Compound  Symmetry  System  Method  Remark  Result
cleavage of one Mo–(CH3)3CN bond in adsorbed Mo((CH3)3CN)2(N(CH3)2)2 to give Mo((CH3)3CN)(N(CH3)2)2* + (CH3)3CN* on the Mo(321) slab precovered by 5.4 CH3 species per nm²  -  cell cross-section 1.67 nm^2  rev-vdW-DF2  this method missed its lab check on clean surfaces' barriers; the layer rearranges into a higher form than its reference, and a lower one may exist; an adsorbed state may be short-lived; the barrier may be far too high, as the path may not begin at the reactant's lowest pose; the search may have missed a lower arrangement of the layer; no saddle was found on the path  barrier along the proposed path, relative to the adsorbed reactant 0.61 eV
monoclinic zirconium dioxide  -  substitutional fluorine on the oxygen site adjacent to substitutional hafnium on the zirconium site, charge +1, on the O site with 3 Zr at 2.05 to 2.16 Å, atom: O with 1 Hf at 2.07 Å and 3 Zr at 2.16 to 2.29 Å, 2.1 Å from the defect  PBEsol ΔSCF on r2SCAN geometries  such values missed their lab check  O 1s BE shift referenced to the same crystallographic site in the pristine host 0.36 eV; O 1s core-level binding energy shift relative to the average over O sites in the perfect crystal 0.59 eV
cubic trimolybdenum silicide (Mo3Si)  Pm-3n  iron diffusion via vacancies, replacing molybdenum, with a molybdenum-site vacancy as its partner  r²SCAN  -  Bader charge of Fe in the lowest-energy configuration 0.14 e; magnetic moment of the iron atom in the minimum-energy configuration 2.39 μ_B; defect relaxation volume in the ground state -8.9 Å3; minimum Fe-Mo distance in the ground state 2.43 Å; minimum Fe-Si distance in the ground state 2.65 Å
V_O–2H complex near the interface of m-HfO2(001) on a-SiO2  -  m-HfO2 side of interface 1, defect-interface separation 0.7 Å  HSE  one site in one model; not checked against measurements  passivation reaction energy (negative if exothermic) exchanging atoms with H2 molecules (Fermi level at mid-gap of monoclinic HfO2) -0.38 eV
hydroxylated m-HfO2(001) (7.6 bridging OH nm⁻²)  -  reaction O-H* + O-Ti(OiPr)3* → (O)2Ti(OiPr)2* + iPrOH (later ligand exchange; following O-H* + Ti(OiPr)4 → O-Ti(OiPr)3* + iPrOH; the grafted Ti is bonded to two O and one OH of the surface), slab area 1.06 nm² per cell  rev-vdW-DF2//r2SCAN+rVV10  r2SCAN+rVV10 missed its lab check on barriers  Ea 0.73 eV; backward barrier from an intermediate 0.47 eV
gaseous SiMe3(CF3)  -  name: trimethyl(trifluoromethyl)silane  binary-encounter-Bethe (BEB) theory on Hartree-Fock orbitals with an ωB97M-V threshold  this method missed its lab check  maximum total electron-impact ionization cross section 15.1 Å²
Mo/Si-terminated tetragonal MoSi2(110) with one Mo atom at 2.3 Å depth replaced by Zr  -  -  r2SCAN+rVV10 on rescaled rev-vdW-DF2 geometries  the same calculation in rev-vdW-DF2 missed its lab check on pure metals  E_sub (Zr replacing Mo, solid Zr and Mo as references) 1.08 eV; segregation energy E_seg with respect to the same type of site at a depth of 4.6 Å (negative if this site is favoured) -0.15 eV
layered hexagonal BeO alloyed with Mg (25% of the cation sublattice), flat layers imposed  -  fully relaxed Be36Mg12O48 supercell, one special quasi-random structure  GGA-PBEsol  not checked against measurements  total energy difference with respect to the wurtzite phase 233.8 meV per formula unit
reaction Ni(CH2CHCH2)(Cp)* → Ni(cyclo[CCHCHCHCH])(CH2CHCH2)* + H* on Ni-terminated δ-Ni2Si(100) (axes b < a < c) precovered with 7.6 H per nm²  -  cell cross-section 1.05 nm^2  harmonic transition-state theory on r2SCAN+rVV10//rev-vdW-DF2  the same calculation in rev-vdW-DF2 missed its lab check on clean surfaces' barriers; the layer rearranges into a higher form than its reference, and a lower one may exist; an adsorbate's ring lies on the surface, and has nearly left its metal; DFT didn't follow the whole path; may be too fast, as any rise to the separated fragments isn't counted  log10 of the forward rate coefficient in s⁻¹ at 200 °C 1.0; log10 of the forward rate coefficient in s⁻¹ at 300 °C 3.2; log10 of the forward rate coefficient in s⁻¹ at 400 °C 4.8
thermal ALD of NiAl on Al/Ni-terminated NiAl(110) from Ni(dmap)2, then Al(N(CH3)2)3, then H2  -  doses: 10 Pa for 2 s then 100 Pa for 10 s then 100 Pa for 10 s, with 5 s purges, dmap: 1-dimethylamino-2-propoxide  a mean-field microkinetic model on r2SCAN+rVV10//rev-vdW-DF2 (worse than guessing on published processes)  this model missed its lab check; growth from the precursor alone may be false; the model has no sink for the precursor's carbon, so any that stays limits growth; saturation is unsure, as dense layers rebuild the surface; no growth of NiAl, with solid Al2O3 favoured; that may be false, as this functional puts deposition too far uphill  net Al atom uptake per ALD cycle at 100 °C 0.00 atoms/nm²; net Ni atom uptake per ALD cycle at 100 °C 0.023 atoms/nm²
(0001) surface of α-quartz SiO2 bearing 9.7 geminal silanols per nm²  -  one impact of a neutral 50 eV Ar atom, incident along the normal, aimed at a point 0.1 Å from the highest Si atom, on a line that passes 1.36 Å from O at the top and 1.42 Å from O 0.2 Å below the top, slab at 0 K, at the moment of the greatest force on the projectile  r²SCAN  not checked against measurements; one trajectory, not a mean  relative potential energy (reference: substrate at rest, projectile far from the surface) 22.91 eV
θ-aluminum oxide  -  hydrogen interstitial defect adjacent to a hydrogen interstitial defect, charge +1, spin 1/2, about C1 symmetry, nucleus: Al with 6 O at 1.85 to 2.01 Å, 3.99 Å from the atom with the most spin  PBEsol on HSE06 geometries  this charge is never the stable one; the isotropic part lacks core polarization  ²⁷Al Fermi contact coupling A_iso 23.2 MHz; ²⁷Al dipolar hyperfine coupling b (A∥ = a_iso + 2b) 1.49 MHz
Si0.5Ge0.5(100)-(2×1), with one H on each dimer atom  -  band of the symmetric C-H stretch of CH3 bonded to Si (3 modes per cell) at the reacting site after the step Si-H* + SiMe3(NMe2) → Si-SiMe3* + HNMe2, 1.2 nm² cell  rev-vdW-DF2  not checked against measurements; one random arrangement of the alloy; the product may have lower forms  surface-normal component of the infrared intensity per cell 6.2 km/mol
Ta  Im-3m  randomly placed interstitial F atoms, 12.0 per 100 lattice sites  GGA-PBEsol  not fully relaxed  crystallographic density Dx 16.2 g/cm^3; (V − V_perfect)/V_perfect at equal number of lattice sites (uncertainty ≥ 0.5 pp) 6.8 %
orthorhombic silicon carbodiimide nitride (Si2CN4)  Aea2  substitutional cadmium on the silicon site  DD-RSH-CAM  a further charge may be stable; the carriers may be the host's own; a charge may not be stable  lowest stable charge state -4 e
antiferrodistortive STO  -  oxygen vacancy adjacent to a hydrogen interstitial defect, defect charge +1, on the O site having 2 Ti neighbours at 1.96 Å and 4 Sr neighbours at 2.67–2.85 Å  r²SCAN  such values missed their lab check, which had only other elements; the H fills the vacancy  initial-state contribution to the Ti 2p XPS binding-energy shift from the pristine crystal, averaged over 2 atoms 2.0 Å from the defect centre -0.21 eV; initial-state contribution to the Sr 3d XPS binding-energy shift from the pristine crystal, averaged over 2 atoms 2.7 Å from the defect centre -0.03 eV; initial-state contribution to the Sr 3d XPS binding-energy shift from the pristine crystal, averaged over 2 atoms 2.9 Å from the defect centre -0.07 eV; initial-state Sr 3d core-level binding energy shift relative to the pristine crystal for an atom 4.8 Å from the defect center 0.08 eV
Ga2O3 in the amorphous phase  -  Ga atom (with a share of the trapped electrons; neighbours O at 1.89, 1.89 and 1.93 Å; nearest metal Ga at 2.54 Å; 4.1 Å from the defect) at interstitial H (charge -1; as a hydroxyl; nearest metals Ga at 2.4 Å, Ga at 2.5 Å, Ga at 2.7 Å, Ga at 2.7 Å and Ga at 2.8 Å)  HSE06 on r2SCAN geometries  such values missed their lab check; a learned potential made the glass; metals trap two of the electrons  ⁷¹Ga quadrupolar coupling constant C_Q -25.1 MHz; electric field gradient asymmetry parameter 0.46
ZnO(10-10) (wurtzite), fluorinated, 11.9 F per square nanometre  -  surface F atom (bonded to 3 Zn; 3.0 Å below the adsorbate-free surface's top heavy atom; one of 2 alike) beside reacted BCl3 (split into BCl2 (on O) and Cl (on Zn)), areal coverage of 0.75 per square nanometer  r2SCAN+rVV10  the surface is metastable, as it has a lower form; other products may be lower  distance from F to its nearest bonded Zn neighbour 1.98 Å; longest F–Zn bond length 2.14 Å
anatase titanium dioxide  I4_1/amd  substitutional aluminum on the titanium site adjacent to substitutional nitrogen on the oxygen site, charge +1, spin 1/2, about Cs symmetry, nucleus: N with 1 O at 1.33 Å, 1 Al at 1.88 Å and 1 Ti at 1.95 Å, part of the defect and with the most spin  r2SCAN on HSE06 geometries  -  ¹⁴N quadrupole coupling constant e²qQ/h -5.07 MHz; local spin population from Voronoi analysis 0.630 electrons
amorphous ternary oxide containing indium and gallium in a mole ratio of 2 to 1  -  O atom (bonded to 3 In; 3.79 Å from the defect) at interstitial H (charge -1; as H on metal; nearest metals Ga at 1.7 Å, In at 1.9 Å, In at 2.9 Å, In at 3.2 Å and Ga at 3.6 Å)  LAK on r2SCAN geometries  such values missed their lab check; a learned potential made the glass; usually not the lowest form at this charge  C_Q(¹⁷O) 5.28 MHz
adsorbate-free InAs(001)-β2(2×4)  -  reaction CBr4(g) → CBr3* + Br* (dissociative adsorption; CBr3 goes to the As atom and Br to the In atom) at a threefold atom at the trench's edge and the dimer atom that it bears (bare In and bare As), periodic surface cell, 2.96 nm²  r2SCAN+rVV10  -  ΔE_ZPE of adsorption, prior to reaction 0.00 eV; ZPE(product) − ZPE(separated reactants) 0.02 eV
V_O with added N near the a-Al2O3/a-InGa3Zn2O8 interface  -  d_int = 0.4 Å (in a-Al2O3, from interface #2)  HSE  one site in one model; includes a wider rearrangement of the stack; a lower structure may be missing; the defect moves or rebonds away from this site; an unsure charge correction; not checked against measurements  binding energy of N relative to a free N atom (positive if bound), Fermi level at the VBM of amorphous InGa3Zn2O8 8.79 eV
bixbyite scandia  -  substitutional fluorine on the oxygen site adjacent to substitutional fluorine on the oxygen site, ground-state structure at each charge state q  HSE  the supercell may bias an open shell's anisotropy; not checked against measurements  shift of the defect formation energy on -1.5% hydrostatic volume change, q = -1, Fermi level pinned at the valence band maximum 131 meV; shift of the defect formation energy on +1.5% hydrostatic volume change, q = -1, Fermi level pinned at the valence band maximum -133 meV; ΔEf at -2% biaxial strain in the (001) plane, lowest-energy defect orientation, q = -1, EF = E_VBM 75 meV; ΔEf at +2% biaxial strain in the (001) plane, lowest-energy defect orientation, q = -1, EF = E_VBM -324 meV; strain-induced shift in formation energy for the lowest-energy defect orientation, uniaxial stress along [110], -1% strain, q = -1, EF = E_VBM 1 meV; strain-induced shift in formation energy for the lowest-energy defect orientation, uniaxial stress along [110], +1% strain, q = -1, EF = E_VBM -92 meV
glassy GaF3  -  reaction Ga(Me2amd)2* + F* + H(Me2amd)(g) → Ga(Me2amd)3* + HF(g) (Me2amd = N,N'-dimethylacetamidinate) at a top Ga atom (originally bonded to 5 F), 1.39 nm^2 surface supercell  rev-vdW-DF2//r2SCAN+rVV10  not checked against measurements; a state may be metastable; crowded by its periodic images; one site of one small amorphous model  reaction energy ΔE for taking up the ligand 0.04 eV